Computed values

Task: estimate the MACE-MPA-0 (machine-learned potential) result for Cu3AsS4 in I-42m (+2% uniaxial strain along [100]).
Answer: energy relative to the unstrained cell 0.939 meV/atom and uniaxial stress, positive in tension 0.828 GPa

Task: estimate the SevenNet-l3i5 (machine-learned potential) result for As2MgO6 in P-31m (-0.8% uniaxial strain parallel to [11-20]).
Answer: energy relative to the unstrained cell 0.531 meV/atom and uniaxial stress, positive in tension -2.033 GPa

Task: estimate the DFT (r2SCAN) result for CdGaSSb in R3m (ε_biax = -0.8% in the (11-20) plane).
Answer: energy relative to the unstrained cell 1.366 meV/atom and mean in-plane stress, positive in tension -0.891 GPa

Q: What does DFT-PBEsol give for Cd5S4Se in Cm (+3% uniaxial strain along [010])?
A: The energy relative to the unstrained cell is 3.382 meV/atom and the uniaxial stress, positive in tension is 1.432 GPa.

Task: estimate the DFT-PBEsol result for BaCu3O4 in Cmmm (+4.5% [001] uniaxial strain, lateral dimensions fixed) (remark: doubtful: two programs disagree under PBEsol).
Answer: energy relative to the unstrained cell 5.729 meV/atom

Q: What does r2SCAN+D3(BJ) give for Ag2ZnSiSSe3 in Cm (-2.4% biaxial strain in the (100) plane)?
A: The energy relative to the unstrained cell is 7.188 meV/atom and the mean in-plane stress, positive in tension is -2.017 GPa.

Task: estimate the DFT-PBEsol result for Hg2MgTe4Zn in P3m1 (strained +1.12% in shear between [11-20] and [0001]).
Answer: energy relative to the unstrained cell 0.145 meV/atom and shear stress 0.128 GPa

Q: What does DFT (r2SCAN) give for Mg2N4SiSn in I-42m (-4.5% [100] uniaxial strain, lateral dimensions fixed)?
A: The energy relative to the unstrained cell is 17.61 meV/atom and the uniaxial stress, positive in tension is -10.46 GPa.

Task: estimate the PET-OMat-S (machine-learned potential) result for O5Ta2 in Cmmm (strained +1.8% in shear between [100] and [010]).
Answer: energy relative to the unstrained cell 0.251 meV/atom and shear stress 0.281 GPa

Q: What does PET-OMat-S (machine-learned potential) give for gahnite (Al2O4Zn) (-1.5% uniaxial strain parallel to [111])?
A: The energy relative to the unstrained cell is 2.315 meV/atom and the uniaxial stress, positive in tension is -5.042 GPa.

Task: estimate the r2SCAN+D3(BJ) result for CdI2-type HfS2 (ε_biax = -0.75% in the (0001) plane).
Answer: energy relative to the unstrained cell 1.583 meV/atom and mean in-plane stress, positive in tension -1.403 GPa

Q: What does PET-OMAD-S (machine-learned potential) give for Al2GaMoSc2 in C2/m (strained +1.8% in shear between [010] and [100])?
A: The energy relative to the unstrained cell is 1.191 meV/atom and the shear stress is 1.213 GPa.

Task: estimate the DFT (r2SCAN) result for rock-salt CTa in Fm-3m (ε_biax = -1.6% in the (110) plane) (remark: doubtful).
Answer: energy relative to the unstrained cell 12.01 meV/atom

Q: What does rev-vdW-DF2 give for HgTe in F-43m (+2% uniaxial strain along [111])?
A: The energy relative to the unstrained cell is 1.947 meV/atom and the uniaxial stress, positive in tension is 0.862 GPa.

Q: What does EAM (force field) give for ZrNiCuAl in F-43m (+0.75% biaxial strain in the (001) plane)?
A: The energy relative to the unstrained cell is -0.063 meV/atom and the mean in-plane stress, positive in tension is -0.065 GPa.

Q: What does r2SCAN+D3(BJ)-ATM give for HfSn4S6Se4 in P3m1 (-0.75% biaxial strain in the (0001) plane)?
A: The energy relative to the unstrained cell is 1.315 meV/atom and the mean in-plane stress, positive in tension is -1.173 GPa.

Q: What does HSE12s give for CGeSi10 in P3m1 (ε_biax = -2% in the (0001) plane)?
A: The energy relative to the unstrained cell is 11.18 meV/atom and the mean in-plane stress, positive in tension is -4.975 GPa.

Task: estimate the BLYP+D3(BJ) result for Bi2CaO6 in P-31m (+1% biaxial (0001) strain at constant perpendicular cell length) (remark: doubtful: it relaxed to a cell whose proportions differ from the given one's by over 8%).
Answer: energy relative to the unstrained cell 2.407 meV/atom and mean in-plane stress, positive in tension 2.469 GPa

Task: estimate the PET-OMAD-S (machine-learned potential) result for ordered Mg0.6Zn0.4Te in I-4m2 (+2.25% [001] uniaxial strain, lateral dimensions fixed).
Answer: energy relative to the unstrained cell 2.617 meV/atom and uniaxial stress, positive in tension 1.190 GPa

Q: What does WC give for LaYCu2S4 in P-3m1 (+1.5% biaxial strain in the (11-20) plane)?
A: The energy relative to the unstrained cell is 3.941 meV/atom and the mean in-plane stress, positive in tension is 1.637 GPa.

Q: What does DFT (LDA) give for delafossite CuAlO2 in R-3m (+1% biaxial strain in the (10-10) plane)?
A: The energy relative to the unstrained cell is 3.073 meV/atom and the mean in-plane stress, positive in tension is 5.045 GPa.

Q: What does DFT (LDA) give for Cl6CsInK2 in R3 (ε_biax = +2% in the (0001) plane)?
A: The energy relative to the unstrained cell is 2.264 meV/atom and the mean in-plane stress, positive in tension is 0.586 GPa.

Q: What does DFT (r2SCAN) give for AuCsMgTe2 in Cmme (ε_biax = -1.5% in the (010) plane)?
A: The energy relative to the unstrained cell is 1.462 meV/atom and the mean in-plane stress, positive in tension is -0.436 GPa.

Q: What does DFT-PBEsol give for CaF2 in Fm-3m (+3.38% shear strain between [110] and [001])?
A: The energy relative to the unstrained cell is 1.553 meV/atom and the shear stress is 1.106 GPa.